Calculations on Rh on C's site in 3C-SiC (F-43m) (charge +1, no free-carrier scattering, 1e20 defects/cm³, 300 K, relaxation-time approximation) with HSE06 (partly with r2SCAN force constants) + T-matrix and Boltzmann transport (remark: the same calculation in r2SCAN missed its lab check on dopants that give free carriers; the defect's scattering is probably a little low; may not be converged in the phonon mesh; from a small supercell, whose images affect the defect strongly) yield a phonon frequency at 50% thermal conductivity accumulation of 4.8 THz and a phonon mean free path ℓ at which the normalised accumulated κ is 50% of 270 nm.